## amorphous multicomponent oxide with In, Ga and Zn cations in a mole ratio of 1:1:2, In atom (bonded to 6 O; 2.98 Å from the defect) at an O vacancy holding two H (charge +2; as one H on metal and a hydroxyl; the missing O was bonded to 1 In and 3 Zn; nearest metals Zn at 2.0 Å, Zn at 2.0 Å, In at 2.1 Å, Zn at 2.4 Å and Zn at 3.6 Å)
HSE06 on r2SCAN geometries results
remark: such values missed their lab check, which had only other elements; a learned potential made the glass; the sign means little, as η is near 1
QCC C_Q for In-115: -173 MHz

## the product complex of the gas-phase ligand exchange PtF6 + AlCl3 → PtClF5 + AlCl2F, triplet
ωB97X-D3(BJ) results
Al–F separation for the bond created by the reaction: 1.64 Å
Mayer bond order (MBO) of the Al–F bond created during the reaction: 1.18

## gaseous MnCl(CO)5, name: pentacarbonylchloromanganese
binary-encounter-Bethe (BEB) theory on Hartree-Fock orbitals with an ωB97M-V threshold results
remark: not checked against measurements; its ionization threshold is unsure; Hartree-Fock's electronic state may differ from DFT's
maximum of the total ionization cross section σ_ion(E) for electron collisions: 18.7 Å²
peak position of the electron-impact ionization cross section: 95 eV

## amorphous multicomponent oxide with In, Ga and Zn cations in a mole ratio of 2:1:1, O atom (bonded to 2 In and 1 Ga at 1.89 to 2.19 Å), defect-free quenched configuration #4
r2SCAN meta-GGA results
remark: such values missed their lab check; a learned potential made the glass; the sign means little, as η is near 1
¹⁷O quadrupolar coupling constant C_Q: 4.97 MHz
electric-field-gradient (EFG) asymmetry η: 0.96

## 4H-SiC (P63mc), O on C's site next to interstitial O, 4H polytype, charge 0, on the C site with 4 Si at 1.89 Å, atom: Si with 1 O at 1.62 Å and 3 C at 1.85 to 1.90 Å, 1.6 Å from the defect
HSE06 ΔSCF on r2SCAN geometries results
remark: such values missed their lab check; the frozen core may make Si's shifts 10 to 20% too large
Si 2p binding energy shift with respect to the corresponding site in the pristine bulk: 0.47 eV
Si 2p binding energy minus its site-averaged value in the defect-free lattice: 0.45 eV

## amorphous indium gallium oxide with an atomic In:Ga ratio of 3:1, O atom (bonded to 4 In at 2.12 to 2.40 Å), defect-free quenched configuration #4
r2SCAN with semicore states results
remark: such values missed their lab check; a learned potential made the glass
¹⁷O quadrupolar coupling constant C_Q: -2.90 MHz

## bixbyite In2O3 (Ia-3), C on O's site next to Ge on In's site, charge +3, C1 symmetry, local vibrational mode: the highest of 4, mainly a stretch of O-C
HSE06 at r2SCAN's lattice results
remark: its lab check passed, but had no case like this
ω_harm: 1446 cm⁻¹

## HI(ads) → H(ads) + I(ads) on Ru(0001) with 5.9 I atoms per nm² preadsorbed, simulation cell of 1.02 nm² in the surface plane
harmonic transition-state theory on RPBE//rev-vdW-DF2 results
remark: the saddle is mainly another motion than the bond's breaking; the reactant is unbound in this method, so this means little
log₁₀ of the forward rate constant kf (s⁻¹) at 200 °C: 11.1
log₁₀ of the forward rate constant kf (s⁻¹) at 300 °C: 11.5
log₁₀ of the forward rate constant kf (s⁻¹) at 400 °C: 11.7

## C54 TiSi2 (Fddd), In on Ti's site next to a vacancy of Ti, in the lowest form on its migration path
RPBE results
remark: a rival form or path lies close; not checked against measurements
P_min, lowest principal value of the elastic dipole tensor Pij (P > 0 for expansion): 1.3 eV
median of the three elastic dipole tensor eigenvalues (positive when the crystal tends to expand): 8.5 eV
highest principal component of the elastic dipole tensor, P_max (positive for expansion of the host): 11.1 eV

## gaseous Ga(NEtMe)3, name: tris(ethylmethylamido)gallium
ωB97M-V//ωB97X-D3(BJ) results
ionization energy without geometry relaxation: 7.58 eV

## gas-phase reaction YCl3(PH3) → YCl3 + PH3
a collision-limit estimate on PBE0-D3(BJ) results
remark: not checked against measurements
log₁₀ of the upper-bound high-pressure-limit rate coefficient in s⁻¹ at 200 °C: 7.4
log₁₀ of the upper-bound high-pressure-limit rate coefficient in s⁻¹ at 300 °C: 9.1
log₁₀ of the upper-bound high-pressure-limit rate coefficient in s⁻¹ at 400 °C: 10.2

## gaseous MoI4⁻, quartet, anion of: molybdenum tetraiodide
r2SCAN-D4//ωB97X-D3(BJ) results
remark: the doublet is spin-contaminated, so the true gap may differ much
electronic spin-state splitting E_doublet − E_quartet: 0.48 eV

## the aqueous cleavage of the Ge-Si bond of GeF3-SiH3 (a cluster model of SiGe) by HF, 3 further explicit waters, etchant at 1 mol/L, associative path
DLPNO-CCSD(T)/CBS//B3LYP-D4 plus ωB97M-V/SMD solvation results
remark: this method missed its lab check; the change with temperature is unreliable; ωB97M-V's barriers for Ge and SiGe are far above those from measured etch rates
log10(k_Eyring/s⁻¹) per bond at 80 °C with 1 mol/L etchant: -19.9

## the reaction CH3C(CH)N* → CH3CN* + CH* on Ni(111)
rev-vdW-DF2 results
remark: not checked against measurements
reaction energy for separately adsorbed reactants and products: -0.11 eV

## unsupported 8-cation-layer (101) slab cleaved from ferroelectric o-HfO2 (Pca21), c as the polar axis, uptake of 1 NH3 per surface in a 36 Å² cell
r2SCAN+rVV10 results
remark: not checked against measurements; it may have no barrier to the lower form; only metastable
cation sublattice layer spacing L7–L8 (L1 at the positive face of the polarization P): 1.680 Å

## gaseous RhFCl2⁺, quartet, cation of: dichlorofluororhodium
ωB97M-V//ωB97X-D3(BJ) results
remark: a ground state's spin is unsure
electronic spin-state splitting E_doublet − E_quartet: 0.14 eV

## gas-phase dissociation IrCp(CO)(NCMe) → Ir(CO)(NCMe) + Cp, NCMe: acetonitrile
r2SCAN-D4//ωB97X-D3(BJ) results
remark: not checked against measurements
bond dissociation energy at 0 K: 3.05 eV

## amorphous multicomponent oxide with In, Ga and Zn cations in a mole ratio of 1:3:2, In atom (neighbours O at 2.06, 2.09, 2.16 and 2.24 Å; H at 2.25 Å; nearest metal Zn at 3.06 Å; 2.02 Å from the defect) at an O vacancy holding one H (charge 0; as H on metal; the missing O was bonded to 2 In and 1 Ga; nearest metals In at 1.7 Å, In at 2.0 Å, Ga at 2.2 Å, Zn at 3.4 Å and Zn at 3.5 Å)
r2SCAN meta-GGA results
remark: not checked against measurements; a learned potential made the glass; this method's Ga and In couplings were 30 to 70% too small in two measured radicals; the isotropic part lacks core polarization; this form is never the stable one in HSE06
isotropic ¹¹⁵In HFCC: 556 MHz
weakest principal hyperfine coupling to the indium-115 nucleus: 527 MHz
principal ¹¹⁵In hyperfine coupling constant of intermediate magnitude: 531 MHz
strongest principal hyperfine coupling to the indium-115 nucleus: 610 MHz

## atomic O on the Rh(110) surface, 1.6 O atoms/nm², most stable site
rev-vdW-DF2 results
h_O above the clean-surface top atomic plane: 1.34 Å
r(O–nearest Rh): 1.88 Å
O Bader charge: -0.70 e

## bimolecular gas-phase exchange IrF6 + SiH2Cl2 → IrClF5 + SiH2ClF
r2SCAN-D4//ωB97X-D3(BJ) results
remark: not checked against measurements; DFT didn't confirm the whole path; strong spin-orbit coupling is left out
transition-state enthalpy at 298 K (relative to the separated reactants, quartet path, step 2 of 2): 125.9 kJ/mol

## elementary step *Al(CH3)3 + *MoO2I2 → *Al(CH3)3I + *MoO2I on the Mo(110) surface
rev-vdW-DF2 results
remark: this method puts whole depositions too far uphill; an adsorbate has partly split; a pose with a barely broken bond is lower; a bond is so stretched that an adsorbate may be little more than its pieces
reaction energy for separately adsorbed reactants and products: 0.88 eV

## hafnon (hafnium silicate), nitrogen substitutional on oxygen, charge +3, spin 1, about C1 symmetry, nucleus: Hf with 8 O at 2.00 to 2.68 Å, 3.66 Å from the atom with the most spin
r2SCAN on HSE06 geometries results
remark: this charge is never the stable one; a lower, rearranged state exists; the isotropic part lacks core polarization
Hf-177 isotropic HFCC: 1.85 MHz
axial part (A∥ − A_iso)/2 of the ¹⁷⁷Hf hyperfine tensor: 0.49 MHz

## ordered PbZr0.5Ti0.5O3 (R3m), molybdenum substitutional on zirconium
r2SCAN with HSE06 band edges results
remark: a further charge may be stable
highest stable charge state: 2 e
lowest stable charge state: -1 e

## formation of RuO2(HCOO)(OH) from RuO4 and HCHO via gas-phase addition
transition-state theory with Eckart tunneling on ωB97M-V//ωB97X-D3(BJ) results
remark: not checked against measurements; spin-contaminated; part of the path wasn't followed, so the barrier may be higher; may be far slower at low pressure
log10(k∞/k_coll) at 100 °C: -10.4
log10(k∞/k_coll) at 200 °C: -9.0
log10(k∞/k_coll) at 300 °C: -8.0
log10(k∞/k_coll) at 400 °C: -7.2